Simulation summary

Crystal; Symmetry; Functional; Static dielectric constant
monoclinic CaSn2O5; C2/c; PBEsol; 17.3
cubic IrAsSe; P2_13; r2SCAN; 18.6